Simulation summary

Calculations on TiNbPd4 in Pmmm with LDA yield a mean density of states in a window of roughly ±0.2 eV centred on EF of 0.730 states/eV per atom.